Calculated properties

HSE06 gives H interstitial in amorphous In-Hf-O (In:Hf = 5:1) (remark: a learned potential made the glass; not checked against measurements; only 7 of 18 sites gave a value; in r2SCAN it would probably ionise first at some sites; a larger cell would probably lower r2SCAN's barrier at some sites) a standard deviation across sites of the minimum activation energy for a single hop of H from a metal to a hydroxyl, in the -1 charge state of 0.28 eV.